Computed values

| Compound | System | Theory | Remark | Energy of the transition state less that on the clean surface, both relative to the gas [eV] |
|---|---|---|---|---|
| the reaction N2H4* → 2 NH2* on Ru(10-15) precovered with 1.8 acac per nm² | 1.69 nm² cell, acac: acetylacetonate | r2SCAN+rVV10//rev-vdW-DF2 | the same calculation in rev-vdW-DF2 missed its lab check on clean surfaces' barriers; the clean surface's cell may differ in width | -0.42 |
| reaction Mo(CH2CHCH2)Cp(CO)2* + O* → Mo(CH2CHCH)Cp(CO)2* + OH* on Mo(110) precovered with 9.1 O per nm² | cell cross-section 1.75 nm^2 | rev-vdW-DF2 | this method missed its lab check on clean surfaces' barriers; the layer rearranges into a higher form than its reference, and a lower one may exist; the clean surface's cell may differ in width; it binds differently on the clean surface | 2.23 |